PBE+U predicts that CoF₆NaV (space group P321) has a formation energy of -2.9 eV/atom.

rev-vdW-DF2 predicts that BiSbSeTe2 (space group Cm) (remark: doubtful: it includes the strain energy of another functional's geometry) has a formation energy of -0.2 eV/atom.

MACE-MPA-0 (machine-learned potential) gives Cd₃SSeTe (space group Imm2) a formation energy of -0.6 eV/atom.

DFT (PBE) gives Li2VScO4 (space group P2/m) a formation energy of -2.6 eV/atom.

DFT (r2SCAN) predicts that NbO₆Sr₂Ti (space group P4/mmm) has a formation energy of -3.3 eV/atom.

SevenNet-l3i5 (machine-learned potential) predicts that N₂WZr (space group P6̄) has a formation energy of -0.8 eV/atom.

DFT (r2SCAN) predicts that Hf₅Pt₃Si₈ (space group Pm) has a formation energy of -0.6 eV/atom.

DFT (PBE) predicts that CdCu₂O₃ (space group P3m1) has a formation energy of -0.5 eV/atom.

DFT (PBE) gives AgAlCd₂O₄ (space group P2/m) a formation energy of -1.3 eV/atom.

LAK gives BInP₂ (space group P3m1) (remark: doubtful: it includes the strain energy of another functional's geometry) a formation energy of 0.1 eV/atom.

PET-MAD-S 1.6 (machine-learned potential) predicts that PbS₆ZnZr₂ (space group Pmm2) has a formation energy of -1.2 eV/atom.

DFT (PBE) predicts that NiW₂ (space group I4/mmm) (remark: doubtful: it includes the strain energy of another functional's geometry) has a formation energy of 0.3 eV/atom.